First-principles data

| formula | case | theory | remark | result |
|---|---|---|---|---|
| hydroxylated β-Ga$_2$O$_3$(010) surface (5.8 terminal OH nm⁻², 5.8 bridging OH nm⁻²) | reaction O-SnI3* + H2O → O-SnI2(OH)* + HI (co-reactant's ligand exchange; following O-H* + SnI4 → O-SnI3* + HI; the grafted Sn is bonded to one O and two OH of the surface), 1.37 nm² cell | HSE06-D3(BJ)//r²SCAN+rVV10 | not checked against measurements | adsorption energy of the reactant before it reacts (negative values mean binding) -0.83 eV; reaction energy ΔE, separated reactants → separated products 0.89 eV; energy of the separated products relative to the separated reactants, at the best site found 0.71 eV |
| hydroxylated hexagonal La$_2$O$_3$(0001) surface with 10.0 OH/nm² | reaction O-TiCl3* + H2O → O-TiCl2(OH)* + HCl (co-reactant's ligand exchange; following O-H* + TiCl4 → O-TiCl3* + HCl; the grafted Ti is bonded to one O and two OH of the surface), 1.20 nm² cell | rev-vdW-DF2//r²SCAN+rVV10 | not checked against measurements | adsorption energy of the reactant before it reacts (negative values mean binding) -0.90 eV; reaction energy ΔE, separated reactants → separated products 0.49 eV; energy of reaction from isolated reactants to adsorbed products, before any product desorbs -0.06 eV; E$_{des}$ of the gaseous product 0.55 eV |
| α-cristobalite SiO$_2$(101) with 4.9 single Si-OH groups per nm² | reaction O-Cu(acac)* + H2 → O-CuH* + Hacac (co-reactant's ligand exchange; following O-H* + Cu(acac)2 → O-Cu(acac)* + Hacac; the grafted Cu is bonded to one O of the surface), 1.63 nm² cell | ωB97M-V//r²SCAN+rVV10 | not checked against measurements | adsorption energy of the reactant before it reacts (negative values mean binding) -0.11 eV; reaction energy ΔE, separated reactants → separated products 1.53 eV; energy of reaction from isolated reactants to adsorbed products, before any product desorbs 0.41 eV; E$_{des}$ of the gaseous product 1.12 eV |
| (100) silicon with a 2×1 dimer reconstruction and every dimer atom singly H-terminated | etch step (*Si)2(*SiH)Si• + CF4(g) → (*Si)2(*SiH)SiF + CF3(g) (the dangling bond taking F from CF4), 1.18 nm² cell | r²SCAN+rVV10 | not checked against measurements | ΔE$_{ads}$ prior to reaction (< 0 when bound) -0.18 eV; overall reaction energy (isolated reactants to isolated products) -0.30 eV; ΔE$_{rxn}$ from isolated reactants to adsorbed products (before desorption) -0.44 eV; desorption energy of the gas-phase product 0.14 eV |
| Si0.5Ge0.5(100)-(2×1), with one Cl on each dimer atom | etch step (*Ge)(*Si)SiCl2 + Cl2(g) → (*Ge)SiCl3 + *SiCl (Cl2 breaking the Si-Si back bond; once the site has reacted with 1 Cl2), 1.22 nm² cell | HSE06-D3(BJ)//r²SCAN+rVV10 | not checked against measurements; includes the strain of a crowded layer; one random arrangement of the alloy | ΔE$_{ads}$ before reaction (negative if bound) -0.20 eV; product energy with respect to the separated reactants -2.71 eV |
| In$_{0.5}$Ga$_{0.5}$As(110) (clean surface) | etch step *GaBr + HBr(g) → *GaBr-Br + H (on 1 As), where Br is shared with Ga (HBr splitting its H-Br bond; once the site has reacted with 1 HBr), 1.46 nm² cell | rev-vdW-DF2//r²SCAN+rVV10 | not checked against measurements; the alloy is an ordered stand-in | ΔE$_{ads}$ prior to reaction (< 0 when bound) -0.66 eV; energy of reaction (infinitely separated reactants to product) -0.63 eV |
| MgF$_2$(110) | ligand transfer F* + Al(CH3)3 → CH3* + AlF(CH3)2, which hands CH3 to a top Mg atom (originally bonded to 5 F; already with 1 CH3 in place of as many F), 1.58 nm² cell | r²SCAN+rVV10 | not checked against measurements | ΔE$_{ads}$ before reaction (negative if bound) -1.48 eV |
| clean Sc$_2$O$_3$(111) slab with the bixbyite structure | ligand transfer O* + Hacac → O-H* + acac*, which hands acac to a top Sc atom (originally bonded to 5 O), 1.67 nm² cell | HSE06-D3(BJ)//r²SCAN+rVV10 | not checked against measurements | ΔE$_{ads}$ before reaction (negative if bound) -1.63 eV; product energy with respect to the separated reactants -2.35 eV; reaction energy from the separated reactants to the product, in the surface's lowest form found -2.51 eV |
| Ge(110), with one H on each top Ge atom | etch step (*Ge)(*GeH)2Ge(CH3) + H2O(g) → (*Ge)(*GeH)Ge(CH3)(OH) + *GeH2 (H2O breaking the Ge-Ge chain bond), 1.36 nm² cell | HSE06-D3(BJ)//r²SCAN+rVV10 | not checked against measurements | ΔE$_{ads}$ prior to reaction (< 0 when bound) -0.18 eV; energy of reaction (infinitely separated reactants to product) 1.54 eV; relative energy of the product at the best site found (separated reactants as zero) 1.41 eV |
| β-ZrF$_4$(100) + 1 ZrF$_4$ unit | ligand transfer F* + AlCl3 → Cl* + AlFCl2, which hands Cl to the added Zr atom (originally bonded to 6 F), 1.54 nm² cell | rev-vdW-DF2//r²SCAN+rVV10 | not checked against measurements | ΔE$_{ads}$ before reaction (negative if bound) -1.52 eV; overall reaction energy, separated reactants to separated products 0.03 eV; energy of reaction from the isolated reactants to the adsorbed products, without desorption -0.91 eV; desorption energy (E$_{des}$) of the gas-phase product 0.94 eV |
| bare 4H-SiC(11$\bar{2}$0) | etch step CHF3(g) → CF2 (on 1 C and 1 Si) + F (on 1 Si) + H (on 1 C) (CHF3 breaking its C-F bond), 1.07 nm² cell | RPBE//r²SCAN+rVV10 | not checked against measurements | ΔE$_{ads}$ before reaction (negative if bound) 0.16 eV; product energy with respect to the separated reactants -2.22 eV |
| H-covered In0.5Ga0.5P(001)-2×2 | reaction Ga(C2H5)3(g) + H* → Ga(C2H5)2* + C2H6(g) (exchange with a surface group; the molecule's C atom bonds to the surface group's H atom, and the rest of the molecule stays on the surface) at a surface P atom, one H on each dimer, 1.28 nm² cell | HSE06-D3(BJ)//r²SCAN+rVV10 | not checked against measurements; one random arrangement of the alloy | adsorption energy of the reactant before it reacts (negative values mean binding) -1.51 eV; reaction energy ΔE, separated reactants → separated products -1.43 eV; energy of reaction from isolated reactants to adsorbed products, before any product desorbs -1.79 eV; E$_{des}$ of the gaseous product 0.36 eV |
| (0001) surface of β-Si$_3$N$_4$ covered with NH$_2$ (6.0 nm⁻²) and NH (6.0 nm⁻²) | reaction Ta-N-H* + AlMe3 → Ta-N-AlMe2* + CH4 (next cycle's ligand exchange; following N-H* + TaCl5 → N-TaCl4* + HCl and then N-TaCl4* + NH3 → N-TaCl3(NH2)* + HCl and then N-TaCl3(NH2)* + NH3 → N-TaCl2(NH2)2* + HCl and then N-TaCl2(NH2)2* + NH3 → N-TaCl(NH2)3* + HCl and then N-TaCl(NH2)3* + NH3 → N-Ta(NH2)4* + HCl; the grafted Ta is bonded to one NH of the surface), 1.50 nm² cell | rev-vdW-DF2//r²SCAN+rVV10 | not checked against measurements | ΔE$_{ads}$ of the pre-reaction complex (negative when bound) -1.52 eV; overall reaction energy ΔE (isolated reactants → isolated products) -2.13 eV; E(separated products) − E(separated reactants) at the best site found -2.23 eV; E(adsorbed products before desorption) − E(separated reactants) -2.21 eV; desorption energy E$_{des}$ of the gaseous product 0.08 eV |
| TiN(111) surface with every next-layer N site occupied by NH | reaction N-H* + AlMe3 → N-AlMe2* + CH4 (first ligand exchange), 0.93 nm² cell | RPBE//r²SCAN+rVV10 | not checked against measurements | adsorption energy of the reactant before it reacts (negative values mean binding) 0.26 eV; reaction energy ΔE, separated reactants → separated products -1.09 eV; energy of reaction from isolated reactants to adsorbed products, before any product desorbs -0.95 eV; E$_{des}$ of the gaseous product -0.14 eV |
| bare GaAs film surface, (110) orientation | reaction H2 → H* + H* (dissociative adsorption), 1.35 nm² cell | HSE06-D3(BJ)//r²SCAN+rVV10 | not checked against measurements | adsorption energy of the reactant before it reacts (negative values mean binding) -0.11 eV; E$_{rxn}$ (product vs. separated reactants) 0.35 eV; energy change from the separated reactants to the product, at the best site located -0.22 eV |
| pristine rutile SnO$_2$(110) | ligand transfer O* + NbF5 → O-NbF4* + F*, which hands F to a top Sn atom (originally bonded to 5 O), 1.29 nm² cell | rev-vdW-DF2//r²SCAN+rVV10 | not checked against measurements; sensitive to the slab's thickness | ΔE$_{ads}$ before reaction (negative if bound) -1.87 eV |